Calculated properties

tetragonal GaHgZr2 [P4/mmm, #123]
functional: r2SCAN
energy of formation: -0.43 eV/atom

orthorhombic C4H12CdI2N4O4 [Fdd2, #43]
functional: MACE-MPA-0+D3(BJ) (machine-learned potential)
energy of formation: -0.69 eV/atom

NiAs-type niobium monosulfide [P63/mmc, #194], relaxed from the NiAs structure type
functional: PBEsol
energy of formation: -1.11 eV/atom

triclinic VNbHf2N4 [P-1, #2], P-1 configuration, 80% heteroatomic pairs
functional: r²SCAN+SOC
remark: doubtful: it includes the strain energy of another functional's geometry
energy of formation: -1.55 eV/atom

cubic palladium(II) fluoride (PdF2) [Pa-3, #205]
functional: r2SCAN
energy of formation: -1.26 eV/atom
expt.: formation enthalpy -495 kJ/mol, or -1.71 eV/atom (cubic (fluorite-type))

K2NbBr2I4 [I4/mmm]
functional: vdW-DF3-opt2
energy of formation: -1.33 eV/atom

triclinic Al2ZnS2TeSe [P1, #1]
functional: SevenNet-l3i5 (machine-learned potential)
energy of formation: -0.82 eV/atom

SrMnPtAs2 [F222]
functional: MACE-MPA-0 (machine-learned potential)
energy of formation: -0.66 eV/atom

LiAgF2 [Pmma]
functional: PBEsol
energy of formation: -1.73 eV/atom

SrYAuS3 [Cmcm]
functional: PBEsol
energy of formation: -1.62 eV/atom

hexagonal tin ditelluride (SnTe2) [P63mc, #186]
functional: optB88-vdW
remark: doubtful: it relaxed to a cell whose proportions differ from the given one's by over 8%
energy of formation: -0.14 eV/atom

rhombohedral Ga2BaB2S7 [R32, #155]
functional: TM
energy of formation: -0.74 eV/atom

Hf2InP [P63/mmc]
functional: PBEsol
energy of formation: -0.82 eV/atom

tetragonal GaMn2AgTe4 [I-42m, #121]
functional: PBEsol
remark: not the ground state
energy of formation: -0.06 eV/atom

orthorhombic ruthenium diboride
functional: vdW-DF-cx
remark: doubtful: it includes the strain energy of another functional's geometry
energy of formation: -0.29 eV/atom

orthorhombic In3AgAu2Y2Ca [Ima2, #46]
functional: HSE06
remark: doubtful: it includes the strain energy of another functional's geometry
energy of formation: -0.71 eV/atom

monoclinic Nb5Zr3Si8 [Pm, #6]
functional: r2SCAN
energy of formation: -0.73 eV/atom

trigonal Mg3Cd3S2Se4 [P3m1, #156]
functional: r2SCAN
energy of formation: -1.14 eV/atom

trigonal ZrHfS3Te [P3m1, #156]
functional: rev-vdW-DF2
energy of formation: -1.50 eV/atom

rhombohedral SrCs2S2O8 [R-3m, #166]
functional: r2SCAN
energy of formation: -2.24 eV/atom

tetragonal ScTlRb2Cl6 [P4/mmm, #123]
functional: r2SCAN
energy of formation: -1.94 eV/atom

triclinic As2TeSeBr2 [P1, #1]
functional: LDA
remark: doubtful: it includes the strain energy of another functional's geometry
energy of formation: -0.27 eV/atom

tetragonal AgZrGe [P4/nmm, #129]
functional: vdW-DF2
remark: doubtful: it includes the strain energy of another functional's geometry
energy of formation: -0.18 eV/atom

orthorhombic Bi2ZnBa2 [Cmc21, #36]
functional: r2SCAN
energy of formation: -0.89 eV/atom